DFT results

HfZrMoN3 (P3m1, no. 156) (+1.2% biaxial strain in the (0001) plane) was studied in DFT-LDA, where its lattice constant a equals 3.067 Å, its lattice constant c equals 16.07 Å, its density equals 10.35 g/cm³, its mean distance to the nearest neighbour equals 2.192 Å, its shortest distance from Zr to its first shell of neighbours equals 2.231 Å and its longest distance from Zr to its first shell of neighbours equals 2.300 Å.
Within optB88-vdW, GaIn3O6 (Pm, no. 6) is found to have a mean electron mass of 0.15 electron masses.